{"compound": "Ca1 Cu3 Mg2", "space_group": "P6₃/mmc, no. 194", "method": "r²SCAN", "unscreened Drude plasma energy [eV]": 5.43, "minimum Drude plasma frequency over polarization directions [eV]": 5.20, "position of the lowest plasmon resonance [eV]": 11.54, "plasmonic figure of merit −ε′/ε″ at 633 nm": 1.8, "solar absorptance αs (opaque) [%]": 22, "visible light transmittance of a 10 nm film [%]": 41}
{"compound": "antiperovskite Ca₃TlN", "method": "r²SCAN", "elastic stiffness C11 [GPa]": 94.2, "elastic stiffness C12 [GPa]": 32.5, "elastic stiffness C44 [GPa]": 43.7}